Simulation summary

- Lu₂HgS₄ (Pnma): r2SCAN+rVV10 formation enthalpy -1.71 eV/atom
- iPrBCl₂ at 100 °C: PBE-D3 energy change for the reaction on oxide -0.51 eV, common logarithm of the selectivity for the oxide surface -4.45, log10 of the precursor exposure needed to coat the hole, in Pa·s 1.30, log10 of the fractional coverage of the slower surface -2.14